Calculated properties

DFT-LDA predicts that MnLiCl3 in No. 148 has an elastic constant C44 of 17.00 GPa, a largest normal-mode wavenumber at the simulation cell's Brillouin-zone center of 286.8 cm^-1, a maximum local spin moment of 4.351 μB, an E_MCA (positive: easy axis, negative: easy plane) of 0.001 meV atom⁻¹, a K_u of 0.013 MJ/m³ and a M_orb for the most magnetic atomic species of 0.004 μB.

PET-MAD-S 1.6 (machine-learned potential) gives Ru2SrSiP in No. 107 an elastic constant C44 of 59.14 GPa, a ν_H of 0.166, a longitudinal wave speed c_L in a polycrystal of 4.872 km s⁻¹, a speed of sound (shear waves, polycrystal) of 3.085 km s⁻¹ and a Debye temperature from elastic wave velocities of 382.9 K.

EAM (force field) predicts that CuPt2Co4 in No. 166 has an elastic constant C44 of 50.38 GPa, a ν_H of 0.355, a longitudinal wave speed c_L in a polycrystal of 4.282 km s⁻¹, a speed of sound (shear waves, polycrystal) of 2.028 km s⁻¹ and a Debye temperature from elastic wave velocities of 294.1 K.

MACE-MPA-0 (machine-learned potential) gives Ag8Sb in No. 139 an elastic constant C44 of 30.18 GPa, a ν_H of 0.376, a longitudinal wave speed c_L in a polycrystal of 3.229 km s⁻¹, a speed of sound (shear waves, polycrystal) of 1.441 km s⁻¹ and a Debye temperature from elastic wave velocities of 182.0 K.